Computed values

Formula; Symmetry; Case; Theory; Largest spin moment on one atom [μB]
VLiF₅; C2/c, monoclinic; ferromagnetic configuration; DFT-PBE; 0.940